Simulation summary

We ran r2SCAN on zinc manganese sulfide (Zn3MnS4) [#156] and found that its Zn root mean square displacement (1D RMSD) at 298 K is 0.109 angstrom, its Mn root mean square displacement (1D RMSD) at 298 K is 0.116 angstrom and its S root mean square displacement (1D RMSD) at 298 K is 0.099 angstrom. We ran r2SCAN on tetragonal SiS2 and found that its Si root mean square displacement (1D RMSD) at 298 K is 0.095 angstrom and its S root mean square displacement (1D RMSD) at 298 K is 0.110 angstrom. We ran r2SCAN on half-Heusler PdYSb [#216] and found that its Y root mean square displacement (1D RMSD) at 298 K is 0.077 angstrom, its Pd root mean square displacement (1D RMSD) at 298 K is 0.087 angstrom and its Sb root mean square displacement (1D RMSD) at 298 K is 0.075 angstrom. We ran r2SCAN on Ga3AlN4 [Pm] and found that its Ga root mean square displacement (1D RMSD) at 298 K is 0.057 angstrom, its Al root mean square displacement (1D RMSD) at 298 K is 0.057 angstrom and its N root mean square displacement (1D RMSD) at 298 K is 0.061 angstrom. When holmium copper sulfide (HoCuS2) [#62] is calculated with r2SCAN, the Ho root mean square displacement (1D RMSD) at 298 K is 0.089 angstrom, the Cu root mean square displacement (1D RMSD) at 298 K is 0.130 angstrom and the S root mean square displacement (1D RMSD) at 298 K is 0.091 angstrom. We ran r2SCAN on intermetallic Pt3Ga7 [#229] and found that its Pt root mean square displacement (1D RMSD) at 298 K is 0.073 angstrom and its Ga root mean square displacement (1D RMSD) at 298 K is 0.096 angstrom. We ran r2SCAN on EuLi2GeS4 [#121] and found that its Li root mean square displacement (1D RMSD) at 298 K is 0.143 angstrom, its Eu root mean square displacement (1D RMSD) at 298 K is 0.104 angstrom, its Ge root mean square displacement (1D RMSD) at 298 K is 0.087 angstrom and its S root mean square displacement (1D RMSD) at 298 K is 0.102 angstrom. We ran r2SCAN on lanthanum gadolinium oxide (La3Gd5O12) [#24] and found that its La root mean square displacement (1D RMSD) at 298 K is 0.072 angstrom, its Gd root mean square displacement (1D RMSD) at 298 K is 0.066 angstrom and its O root mean square displacement (1D RMSD) at 298 K is 0.083 angstrom. We ran r2SCAN on barium calcium oxide (BaCaO2) [#62] and found that its Ba root mean square displacement (1D RMSD) at 298 K is 0.088 angstrom, its Ca root mean square displacement (1D RMSD) at 298 K is 0.080 angstrom and its O root mean square displacement (1D RMSD) at 298 K is 0.098 angstrom. When chromium nitride (CrN) [#194] is calculated with r2SCAN, the Cr root mean square displacement (1D RMSD) at 298 K is 0.050 angstrom and the N root mean square displacement (1D RMSD) at 298 K is 0.056 angstrom. We ran r2SCAN on CaMg2 [P63/mmc] and found that its Ca root mean square displacement (1D RMSD) at 298 K is 0.119 angstrom and its Mg root mean square displacement (1D RMSD) at 298 K is 0.121 angstrom. When Ba2GeSe4 [#11] is calculated with r2SCAN+rVV10, the Ba root mean square displacement (1D RMSD) at 298 K is 0.128 angstrom, the Ge root mean square displacement (1D RMSD) at 298 K is 0.110 angstrom and the Se root mean square displacement (1D RMSD) at 298 K is 0.133 angstrom. We ran r2SCAN on barium gold oxide (BaAuO2) [#12] and found that its Ba root mean square displacement (1D RMSD) at 298 K is 0.111 angstrom, its Au root mean square displacement (1D RMSD) at 298 K is 0.096 angstrom and its O root mean square displacement (1D RMSD) at 298 K is 0.110 angstrom. When strontium platinum titanium oxide (Sr2PtTiO6) [#14] is calculated with r2SCAN, the Sr root mean square displacement (1D RMSD) at 298 K is 0.086 angstrom, the Pt root mean square displacement (1D RMSD) at 298 K is 0.053 angstrom, the Ti root mean square displacement (1D RMSD) at 298 K is 0.066 angstrom and the O root mean square displacement (1D RMSD) at 298 K is 0.091 angstrom. We ran r2SCAN+rVV10 on strontium calcium selenide (Sr5CaSe6) [#12] and found that its Sr root mean square displacement (1D RMSD) at 298 K is 0.096 angstrom, its Ca root mean square displacement (1D RMSD) at 298 K is 0.103 angstrom and its Se root mean square displacement (1D RMSD) at 298 K is 0.095 angstrom. When CuEuSeF [#129] is calculated with r2SCAN, the Eu root mean square displacement (1D RMSD) at 298 K is 0.094 angstrom, the Cu root mean square displacement (1D RMSD) at 298 K is 0.155 angstrom, the Se root mean square displacement (1D RMSD) at 298 K is 0.104 angstrom and the F root mean square displacement (1D RMSD) at 298 K is 0.104 angstrom. We ran r2SCAN on betaII-ZnLi2SiO4 and found that its Li root mean square displacement (1D RMSD) at 298 K is 0.099 angstrom, its Zn root mean square displacement (1D RMSD) at 298 K is 0.081 angstrom, its Si root mean square displacement (1D RMSD) at 298 K is 0.066 angstrom and its O root mean square displacement (1D RMSD) at 298 K is 0.079 angstrom. We ran r2SCAN on GaTa2C MAX phase and found that its Ta root mean square displacement (1D RMSD) at 298 K is 0.052 angstrom, its Ga root mean square displacement (1D RMSD) at 298 K is 0.084 angstrom and its C root mean square displacement (1D RMSD) at 298 K is 0.061 angstrom. We ran r2SCAN+rVV10 on gold fluoride (AuF2) [#71] and found that its Au root mean square displacement (1D RMSD) at 298 K is 0.119 angstrom and its F root mean square displacement (1D RMSD) at 298 K is 0.139 angstrom. When In2ZnTe2Se2 [#1] is calculated with r2SCAN+rVV10, the Zn root mean square displacement (1D RMSD) at 298 K is 0.129 angstrom, the In root mean square displacement (1D RMSD) at 298 K is 0.122 angstrom, the Te root mean square displacement (1D RMSD) at 298 K is 0.116 angstrom and the Se root mean square displacement (1D RMSD) at 298 K is 0.117 angstrom. We ran r2SCAN+U on Na2UF6 [Immm] and found that its Na root mean square displacement (1D RMSD) at 298 K is 0.129 angstrom, its U root mean square displacement (1D RMSD) at 298 K is 0.082 angstrom and its F root mean square displacement (1D RMSD) at 298 K is 0.128 angstrom. When Ba2V2O7 [P-1] is calculated with r2SCAN, the Ba root mean square displacement (1D RMSD) at 298 K is 0.106 angstrom, the V root mean square displacement (1D RMSD) at 298 K is 0.089 angstrom and the O root mean square displacement (1D RMSD) at 298 K is 0.123 angstrom. When potassium thallium oxide (KTlO) [#12] is calculated with r2SCAN+rVV10, the K root mean square displacement (1D RMSD) at 298 K is 0.133 angstrom, the Tl root mean square displacement (1D RMSD) at 298 K is 0.121 angstrom and the O root mean square displacement (1D RMSD) at 298 K is 0.127 angstrom. When calcium chromium titanium oxide (Ca3Cr2Ti3O12) [#230] is calculated with r2SCAN+U, the Ca root mean square displacement (1D RMSD) at 298 K is 0.081 angstrom, the Cr root mean square displacement (1D RMSD) at 298 K is 0.060 angstrom, the Ti root mean square displacement (1D RMSD) at 298 K is 0.062 angstrom and the O root mean square displacement (1D RMSD) at 298 K is 0.080 angstrom. When copper magnesium selenide (Cu2MgSe2) [#166] is calculated with r2SCAN, the Cu root mean square displacement (1D RMSD) at 298 K is 0.151 angstrom, the Mg root mean square displacement (1D RMSD) at 298 K is 0.115 angstrom and the Se root mean square displacement (1D RMSD) at 298 K is 0.096 angstrom. When intermetallic Sc2In [#194] is calculated with r2SCAN, the Sc root mean square displacement (1D RMSD) at 298 K is 0.100 angstrom and the In root mean square displacement (1D RMSD) at 298 K is 0.091 angstrom. When nickel manganese sulfide (NiMnS4) [#12] is calculated with r2SCAN+rVV10, the Ni root mean square displacement (1D RMSD) at 298 K is 0.086 angstrom, the Mn root mean square displacement (1D RMSD) at 298 K is 0.090 angstrom and the S root mean square displacement (1D RMSD) at 298 K is 0.094 angstrom. We ran r2SCAN on calcium aluminum carbide (CaAl2C2) [#164] and found that its Ca root mean square displacement (1D RMSD) at 298 K is 0.071 angstrom, its Al root mean square displacement (1D RMSD) at 298 K is 0.060 angstrom and its C root mean square displacement (1D RMSD) at 298 K is 0.065 angstrom. We ran r2SCAN on YZnSn [P63/mmc] and found that its Y root mean square displacement (1D RMSD) at 298 K is 0.086 angstrom, its Zn root mean square displacement (1D RMSD) at 298 K is 0.100 angstrom and its Sn root mean square displacement (1D RMSD) at 298 K is 0.082 angstrom. We ran r2SCAN on Li3SbO4 [P2/c] and found that its Li root mean square displacement (1D RMSD) at 298 K is 0.119 angstrom, its Sb root mean square displacement (1D RMSD) at 298 K is 0.060 angstrom and its O root mean square displacement (1D RMSD) at 298 K is 0.079 angstrom. We ran r2SCAN+rVV10 on SrGaAlSe4 [P4/nbm] and found that its Sr root mean square displacement (1D RMSD) at 298 K is 0.119 angstrom, its Ga root mean square displacement (1D RMSD) at 298 K is 0.103 angstrom, its Al root mean square displacement (1D RMSD) at 298 K is 0.101 angstrom and its Se root mean square displacement (1D RMSD) at 298 K is 0.104 angstrom. When yttrium magnesium gallium sulfide (YMgGaS4) [#74] is calculated with r2SCAN, the Y root mean square displacement (1D RMSD) at 298 K is 0.093 angstrom, the Mg root mean square displacement (1D RMSD) at 298 K is 0.111 angstrom, the Ga root mean square displacement (1D RMSD) at 298 K is 0.088 angstrom and the S root mean square displacement (1D RMSD) at 298 K is 0.093 angstrom.